[r²SCAN+rVV10] CoF4Li2 [No. 65]: max. atomic moment = 2.58 μ_B, volume magnetization μ0M = 0.00 T, energy of the lowest non-ferromagnetic order relative to the ferromagnetic state = -1 meV per magnetic atom
[r2SCAN] BaN5Sr2Ti2 [No. 139]: max. atomic moment = 0.85 μ_B, volume magnetization μ0M = 0.07 T, modulus of the electron spin polarization P(EF) = 42 %, energy of the lowest non-ferromagnetic order relative to the ferromagnetic state = 0.0 meV per magnetic atom